Sc6Co4NiPd (#139) / rVV10 (remark: doubtful: it includes the strain energy of another functional's geometry) / formation energy -0.50 eV/atom
NaIrS2 (#166) / r2SCAN+D3(BJ)-ATM / formation energy -0.93 eV/atom
Ga5P4Sb (#44) / PET-MAD-S 1.6 (machine-learned potential) / formation energy -0.43 eV/atom
Sc3Cu2Zn (#123) / LDA / formation energy -0.32 eV/atom